At the MS0 level, tetragonal Ta3RhPt2 in P4/mmm shows a computed band-gap energy of 0.0 eV.
At the GGA-PBEsol level, monoclinic NiPt3Si4 in Pm shows a B0 of 194 GPa.
At the GGA-PBEsol level, tetragonal RuRhCo in I4mm shows a B0 of 282 GPa.
According to r2SCAN+D3(BJ), NbSnTe2SSe in Pm has a volume of 27 A^3/atom.
According to r2SCAN-L, a substitutional C impurity at the N site (C_N) in trigonal HfTiN in P3m1 (1/9 substitution) (remark: doubtful: it includes the strain energy of another functional's geometry) has a ΔE_sub of 1.9 eV.
According to optB88-vdW, trigonal RuPd2O6 in P-31m has a magnetization M of 0.2 μ_B/atom.
According to GGA-PBEsol, the (100) surface of Ba3Au4 in Immm (10.9 Å film) has a workfunction of 3.0 eV.
According to MACE-MPA-0 (machine-learned potential), a neutral Se vacancy in a sheet of Hf2TaSe6 (36-atom cell, from the pure elements) has a formation energy E_f of 2.7 eV.
According to GGA-PBEsol, tetragonal CoCu2Al2 in I4mm has an average DOS within approximately ±0.4 eV of the Fermi level of 0.479 states/eV per atom, a near-EF spin polarization of -1.92 % and a maximum atom-resolved spin moment of 0.368 μ_B.
At the MS0 level, tetragonal Zr4N5 in I4/m shows a computed band-gap energy of 0.0 eV.
According to DFT-LDA, Sc8CuC4 in P-1 has an average DOS within approximately ±0.4 eV of the Fermi level of 0.848 states/eV per atom.
According to DFT-LDA, orthorhombic Li3Si in Immm has a volume of 14 A^3/atom.
At the GGA-PBEsol level, the (100) surface plane of tetragonal BaPdSi3 in I4mm (6.6 Å slab) shows an average DOS within approximately ±0.2 eV of the Fermi level of 0.549 states/eV per atom.
According to GGA-PBEsol, monoclinic Y5Rh2O12 in C2/m has a volume of 13 A^3/atom.
According to HISS, a substitutional Rh impurity at the Pt site (Rh_Pt) (site 3 of 3) in a sheet of VPt3S2Se6 (dopant: Rh, 11.1%) has a total spin moment per cell of 4 μ_B and a maximum atom-resolved spin moment of 1.306 μ_B.
At the HSE03 level, neutral interstitial H (H_i) in monoclinic In5Sn2 in C2/m (periodic cell with 28 atoms) shows an average DOS within approximately ±0.4 eV of the Fermi level of 0.428 states/eV per atom.
According to HSE06 hybrid DFT, the (100) surface plane of orthorhombic InAlAsSb in Pmn21 (19.5 Å slab) has a computed direct gap Eg,dir of 1.530 eV.
According to GGA-PBEsol, the (100) surface of K2MnI5 in I4mm (8.3 Å film) has an EA of 5.0 eV.
In experiments on bulk HgSe (F-43m), the band gap is 0.0 eV (zero-gap material). According to rVV10, a 2D sheet of orthorhombic HgSe (mercury(II) selenide) in Pnma (3 ML) has a computed band-gap energy of 0.3 eV.
According to HISS, a substitutional Cu impurity at the Ag site (Cu_Ag) in tetragonal Au5Ag in P4/mmm (1/4 substitution) has an average DOS within approximately ±0.4 eV of the Fermi level of 0.224 states/eV per atom.
According to PET-OMAD-S (machine-learned potential), the (001) surface plane of orthorhombic ZrRh8Sb2 in Immm (18.2 Å slab) has a surface energy σ of 1.8 J m⁻².
At the HSE06 hybrid DFT level, rhombohedral LiLaTe2 in R-3m shows a computed band-gap energy of 1.5 eV.
According to GGA-PBEsol, a neutral Al vacancy (V_Al) (site 3 of 3) in orthorhombic InAl5P6 in C222 (periodic cell with 24 atoms) (remark: doubtful) has a total spin moment per cell of 0.423 μ_B and a maximum atom-resolved spin moment of 0.040 μ_B.
At the GGA-PBEsol level, neutral interstitial Li (Li_i) in γ-gadolinium(III) hydride (periodic cell with 24 atoms) (remark: doubtful) shows a near-EF spin polarization of -76.12 %.